Simulation summary

DFT-HSE06 predicts that Pd2P2O7 (space group P-31m) has a calculated band-gap energy of 3.18 eV.
r²SCAN+rVV10 predicts that MgCr2O2Cl4 (space group P2_1/c, monoclinic) has a formation energy from the elements of -2.11 eV per atom.
r²SCAN+rVV10 gives V2Te2O7F2 (space group P-1, triclinic) a calculated band-gap energy of 1.72 eV.
DFT-r2SCAN gives Cs2NaIrO4 (space group I4/mmm) a density ρ of 5.59 g/cm³ and an atomization energy per atom of 3.94 eV per atom.
DFT-r2SCAN gives the barium palladium phosphide BaPdP2 (space group I4/mmm, tetragonal) (treated as non-magnetic) an elastic shear modulus of 28 GPa and an elastic modulus of 73 GPa.
r²SCAN+U gives AgCrF4 (space group Fdd2) a maximum local magnetic moment of 2.34 Bohr magnetons, a magnetization of 0.00 T and an energy of the lowest non-ferromagnetic order relative to the ferromagnetic state of -4 meV per magnetic atom.
PBE linear response, Monte Carlo predicts that intermetallic Fe3Pt (space group P4/mbm, tetragonal) (transition: Curie) has a Curie temperature from linear-response exchange parameters of 618 K. As measured, Fe3Pt (Cu3Au type, Pm-3m) has a Curie temperature of 430 K (ordered state).
DFT-r2SCAN predicts that Rb2Lu3AsS4 (space group R-3m, rhombohedral) has a calculated band-gap energy of 1.02 eV.
DFT-r2SCAN predicts that intermetallic Na2InBi (space group Fm-3m, cubic) has an atomic volume of 27.4 A^3/atom.
r²SCAN+U predicts that the cobalt tungsten chloride CoWCl5 (space group R3m, rhombohedral) has a maximum local magnetic moment of 2.56 Bohr magnetons and a magnetization of 0.00 T.
DFT-PBE predicts that intermetallic HfTi2Ni9 (space group R3m, rhombohedral) has a formation energy from the elements of -0.48 eV per atom.
r²SCAN+U predicts that the sodium manganese oxide Na3Mn2O5 (space group P-1, triclinic) has a maximum local magnetic moment of 3.29 Bohr magnetons, a magnetization of 0.00 T and an energy of the lowest non-ferromagnetic order relative to the ferromagnetic state of -13.9 meV per magnetic atom.
DFT-r2SCAN gives Ba2Mo5O8N (space group P4/mmm) a density ρ of 7.35 g/cm³, an atomization energy per atom of 5.85 eV per atom and a density of states at the Fermi level of 0.415 per eV per atom.
r²SCAN+rVV10 gives RaNiI6 (space group R-3) (no spin) a density ρ of 6.01 g/cm³ and an atomization energy per atom of 2.67 eV per atom.
r²SCAN+rVV10 predicts that HfTaNbO7 (space group P1) has a density ρ of 9.32 g/cm³, a formation energy with respect to competing phases of 41 meV atom⁻¹ and an atomization energy per atom of 7.42 eV per atom.
DFT-r2SCAN predicts that intermetallic La3Pb (space group Pm-3m, cubic) has a net magnetization of 0.28 μ_B/atom.